Computed values

compound  symmetry  functional  volume per atom [Å³/atom]
As16O41  C2, monoclinic  DFT (r2SCAN)  12